- alpha-quartz SiO2 (P3221), Sb on Si's site, charge 0, spin 1/2, about C1 symmetry: DD-PBE0 on HSE06 geometries net unpaired spin on all oxygen atoms combined 0.60 electrons, net unpaired spin on all antimony atoms combined 0.39 electrons, net unpaired spin on all silicon atoms combined 0.00 electrons